Calculated properties

| Formula | Case | Theory | Remark | Shortest Ir–Ge interatomic distance [Å] | Ir–Ge distance (2nd to 4th nearest Ge atoms) [Å] |
|---|---|---|---|---|---|
| alpha-Ge | point defect Ir_Ge, charge state q = 0, spin S = 1/2 | PBEsol | from a small supercell, whose images affect the defect strongly | 2.36 | 2.37 |